Calculated properties

According to the RPA on a reaction (on r2SCAN's orbitals), TlScSe2 (space group #166) has an energy to give off solid Se by the RPA of 1.87 eV per Se atom.
At the the RPA on a reaction (on r2SCAN's orbitals) level, Ag2Ga2Se3S (space group #5) shows an energy to give off solid Se by the RPA of 0.77 eV per Se atom.
According to the RPA on a reaction (on r2SCAN's orbitals), AgGaSeS (space group #9) has an energy to give off solid Se by the RPA of 0.76 eV per Se atom.
At the the RPA on a reaction (on r2SCAN's orbitals) level, Mg2Cd2TeSe3 (space group C2) shows an energy to give off solid Se by the RPA of 1.13 eV per Se atom.
At the the RPA on a reaction (on r2SCAN's orbitals) level, Rb2TeSe2 (space group Cmc21) shows an energy to give off solid Se by the RPA of 0.64 eV per Se atom.
According to the RPA on a reaction (on r2SCAN's orbitals), defect chalcopyrite CdGa2Se4 (space group I-4) has an energy to give off solid Se by the RPA of 1.08 eV per Se atom.